r2SCAN shifted to the HSE06 gap run on orthorhombic Al2B3O8H (space group No. 62) finished: na(589 nm) = 1.45, nb(589 nm) = 1.52, nc(589 nm) = 1.47
r2SCAN+rVV10 shifted to the HSE06 gap run on Mg2BiBr (space group Cmcm) finished: na(589 nm) = 3.52, nb(589 nm) = 2.56, nc(589 nm) = 2.98
r2SCAN+rVV10 run on monoclinic GaSrBaGeN (space group No. 11) finished: theoretical minimum vertical gap between the valence and conduction bands = 0.59 eV
r2SCAN+rVV10 shifted to the HSE06 gap run on tetragonal CdMgSe2 (space group No. 115) finished: theoretical absorption onset energy minus bandgap = 0.04 eV, absorption threshold for vertical transitions at α = 10 μm⁻¹ = 3.68 eV, optical absorption coefficient for vertical transitions at a wavelength of 589 nm = 0.00 per μm, ideal PCE at 0.5 μm absorber thickness (direct transitions only) = 11.6 %
r2SCAN meta-GGA run on tetragonal Zn6ScY (space group No. 123) finished: bulk modulus B0 = 84 GPa
r2SCAN+U run on trigonal IrAlCoO6 (space group No. 163) finished: max. atomic-sphere spin moment ms = 2.65 μ_B, total energy of the lowest non-AM ordering minus that of the lowest AM ordering = -39 meV per magnetic atom
r2SCAN meta-GGA run on hexagonal CoZr6As2 (space group No. 189) finished: As 4p PDOS per atom integrated over occupied states = 3.8, EF-referenced center of mass of the occupied As 4p partial DOS = -3.80 eV
r2SCAN meta-GGA run on trigonal DySmCF2 (space group No. 156) finished: electron effective mass mn* (density of states) = 1.4 m_0, effective density of states in the conduction band at room temperature = 4.1e+19 cm⁻³, energy difference between the first and second conduction bands = 3.01 eV, hole eff. mass = 2.5 m_0, hole density-of-states effective mass = 9.0 m_0, effective density of states at the valence band edge at room temperature = 6.7e+20 cm⁻³